{"compound": "dissociation of adsorbed WO2F2 into WO2F* and F* on Si-terminated t-WSi2(112) (tetragonal)", "method": "rev-vdW-DF2", "remark": "the barrier may be too low, as DFT didn't follow the whole path", "W-F distance in the transition state (breaking bond) [Å]": 2.58, "magnitude of the transition state's imaginary frequency (rigid slab) [cm-1]": 69, "net Bader charge on the adsorbate in the transition state [e]": -2.24, "zero-point correction to the forward barrier [eV]": -0.02}
{"compound": "WF4* → WF3* + F* on W(110)", "method": "rev-vdW-DF2", "W-F distance in the transition state (breaking bond) [Å]": 2.48, "magnitude of the transition state's imaginary frequency (rigid slab) [cm-1]": 225, "net Bader charge on the adsorbate in the transition state [e]": -1.33, "zero-point correction to the forward barrier [eV]": -0.02}